Simulation summary

- tetragonal ordered MgInBr₂.₅Cl₀.₅ (I4/mmm): r²SCAN (remark: doubtful: the cell and its end members may not have kept one structure) MgInCl₃–MgInBr₃ mixing energy (Pm-3m endmembers as reference) 0.884 meV atom⁻¹